ordered In0.6Ga0.4P0.6As0.4 in Imm2, biaxial ε∥ = +2%, (001) plane by HSE06 -> minimum optical phonon frequency ω_min at the Γ point (imaginary modes negative) 54.58 cm^-1
KB2BiO6 in R-3 by PBEsol -> minimum optical phonon frequency ω_min at the Γ point (imaginary modes negative) 106.5 cm^-1, one-third of the trace of the high-frequency dielectric tensor 3.910, isotropically averaged refractive index n(λ → ∞) 1.978, birefringence Δn (ne − no) -0.508
SnZn3Se4 in I-42m by PBEsol -> minimum optical phonon frequency ω_min at the Γ point (imaginary modes negative) 35.07 cm^-1, one-third of the trace of the high-frequency dielectric tensor 8.952, isotropically averaged refractive index n(λ → ∞) 2.992
BaLaKF6 in P-6, constrained to the KLaPbF6 lattice by HSE06 -> minimum optical phonon frequency ω_min at the Γ point (imaginary modes negative) 25.10 cm^-1
ordered Al0.2Sc0.4In0.4N in Imm2 by PET-OMat-S (machine-learned potential) -> minimum optical phonon frequency ω_min at the Γ point (imaginary modes negative) -180.9 cm^-1
CsCl-type AlIr, biaxial ε∥ = +1.5%, (110) plane by PBEsol -> minimum optical phonon frequency ω_min at the Γ point (imaginary modes negative) 257.8 cm^-1
MoLuO4Br in P-1, +1.6% [001] uniaxial strain by PET-OMAD-S (machine-learned potential) -> minimum optical phonon frequency ω_min at the Γ point (imaginary modes negative) 48.58 cm^-1
CdHe2HfF6 in Fm-3m, constrained to the CdHe2TiF6 lattice by HSE06 -> minimum optical phonon frequency ω_min at the Γ point (imaginary modes negative) -96.92 cm^-1
Cd4SSe3 in Pmn21, at 4.5 GPa by PBEsol -> minimum optical phonon frequency ω_min at the Γ point (imaginary modes negative) 22.01 cm^-1
CsCaI3 in Cmcm by PBEsol -> minimum optical phonon frequency ω_min at the Γ point (imaginary modes negative) 30.57 cm^-1, one-third of the trace of the high-frequency dielectric tensor 3.717, isotropically averaged refractive index n(λ → ∞) 1.928
Sn2RbCsO3 in R-3m, -2.4% biaxial strain in (10-10), no Poisson relaxation by PET-OMAD-S (machine-learned potential) -> minimum optical phonon frequency ω_min at the Γ point (imaginary modes negative) 51.93 cm^-1
Al2MgSe4 in R-3m by PET-OMat-S+D3(BJ) (machine-learned potential) -> minimum optical phonon frequency ω_min at the Γ point (imaginary modes negative) 40.54 cm^-1
ordered Sn1.5Si1.5Pb in P3m1, +1% biaxial strain in (10-10), no Poisson relaxation by PET-MAD-S 1.6+D3(BJ) (machine-learned potential) -> minimum optical phonon frequency ω_min at the Γ point (imaginary modes negative) 31.77 cm^-1
PtCo3N in Pm-3m, biaxial ε∥ = -2%, (001) plane by r²SCAN -> minimum optical phonon frequency ω_min at the Γ point (imaginary modes negative) 116.1 cm^-1
TiTaGe in I4/mmm by r²SCAN -> minimum optical phonon frequency ω_min at the Γ point (imaginary modes negative) 81.91 cm^-1
IrTiGe in P-6m2, +1.5% [0001] uniaxial strain by PET-OMat-S (machine-learned potential) -> minimum optical phonon frequency ω_min at the Γ point (imaginary modes negative) 103.3 cm^-1